Computed values

* O(2×1)/Mo(110) with threefold-hollow adsorption at θ_O = 0.5, surface Mo atom (bonded to O and 10 Mo, and to Zn of the adsorbate; 1.2 Å below the adsorbate-free surface's top heavy atom) beside intact adsorbed ZnEt2, coverage 0.89 per nm²: r2SCAN+rVV10 (remark: at best metastable, as a reacted form is lower) bond length Mo-O 2.06 Å, shortest bond length Mo-Mo 2.61 Å, longest bond length Mo-Mo 3.24 Å, bond length Mo-Zn (to the adsorbate) 2.71 Å